{"compound": "Ti3Pt3Ge2Si", "space_group": "C2221", "method": "GGA-PBE", "mean electron mass [m_e]": 0.56}
{"compound": "zinc-blende CdTe", "space_group": "F-43m", "system": "-1.5% biaxial strain in the (001) plane", "method": "r2SCAN+D3(BJ)", "energy relative to the unstrained cell [meV/atom]": 2.027, "mean in-plane stress, positive in tension [GPa]": -0.627}
{"compound": "VMo2N3", "space_group": "P-3m1", "method": "SevenNet-0 (machine-learned potential)", "energy of formation [eV/atom]": -0.70}
{"compound": "CsLiCrO₄", "space_group": "F4̄3m, No. 216", "system": "-1.5% biaxial strain in the (111) plane", "method": "GGA-PBE", "remark": "doubtful", "hole mass (harmonic mean over directions) [m_e]": 2.678}
{"compound": "cubic CsTlCl₃", "space_group": "Fm3̄m, No. 225", "method": "PBEsol+D3", "hole mass (harmonic mean over directions) [m_e]": 0.488}
{"compound": "TiPN₃", "space_group": "Amm2, No. 38", "method": "GGA-PBEsol", "computed smallest direct gap [eV]": 0.544}
{"compound": "Zr₃TaAl₂C₂", "space_group": "P3m1, No. 156", "system": "+1.5% uniaxial strain along [0001]", "method": "LAK", "density of states within about 0.2 eV of the Fermi level [states/eV per atom]": 0.329}
{"compound": "CuBi₂LaSe₅", "space_group": "P3m1, No. 156", "method": "GGA-PBE", "remark": "doubtful: the gap is so narrow that the bands may be crossed or inverted", "computed smallest direct gap [eV]": 0.030}